DFT results

AlIrCl6 (#5) by HSE06 hybrid DFT => theoretical least direct gap 3.80 eV, theoretical band gap with spin-orbit coupling 3.72 eV
W3Sb2O12 (P63) by r2SCAN+U+rVV10 => theoretical least direct gap 3.38 eV
scheelite-type HfSiO4 (#88) by r2SCAN0 => theoretical least direct gap 8.09 eV, theoretical band gap with spin-orbit coupling 7.92 eV, density 7.83 g/cm³, energy above competing phases 69 meV/atom [lab value: density = 7.76 g/cm³ (scheelite type); HfSiO4 (amorphous): band gap = 6.0 eV]
NiTh2S4 (P21) by HSE06 hybrid DFT => theoretical least direct gap 1.66 eV, theoretical band gap with spin-orbit coupling 1.63 eV
In2ONF (Ibca) by HSE06 hybrid DFT => theoretical least direct gap 1.57 eV, theoretical band gap with spin-orbit coupling 1.57 eV
Th2HfTe6 (R-3) by HSE06 hybrid DFT => theoretical least direct gap 1.76 eV, theoretical band gap with spin-orbit coupling 1.16 eV
LuY3Ti4O14 (#166) by HSE06 hybrid DFT => theoretical least direct gap 4.51 eV
Ca2Si5N8 (#4) by HSE06 hybrid DFT => theoretical least direct gap 4.71 eV, density 3.14 g/cm³, energy above competing phases 29 meV/atom
ThSnO4 (#13) by HSE06+D3 => theoretical least direct gap 4.89 eV, density 8.64 g/cm³
GeAs2O5 (#4) by HSE06 hybrid DFT => theoretical least direct gap 5.03 eV, theoretical band gap with spin-orbit coupling 4.97 eV
Y5Bi18IrO36 (#147) by HSE06 hybrid DFT => theoretical least direct gap 2.52 eV, theoretical band gap with spin-orbit coupling 1.96 eV
Sr3SbBO3 (P63/mmc) by HSE06 hybrid DFT => theoretical least direct gap 3.03 eV, theoretical band gap with spin-orbit coupling 2.76 eV
BiInS (C2/m) by HSE06 hybrid DFT => theoretical least direct gap 0.79 eV
Rb9Cu9W2S13 (#4) by HSE06 hybrid DFT => theoretical least direct gap 0.39 eV
GeSi2O6 (#15) by HSE06 hybrid DFT => theoretical least direct gap 6.84 eV
alpha-AlO(OH) by HSE06 hybrid DFT => theoretical least direct gap 7.63 eV